Computed values

When the cubic Y5Mg24(411) surface (I-43m) is calculated with r²SCAN, the surface formation energy is 0.9 J/m².
When triclinic K2ZnSb(SH)S3 (P-1) is calculated with HSE, the theoretical direct band gap is 3.79 eV and the theoretical band gap in the presence of spin-orbit coupling is 3.66 eV.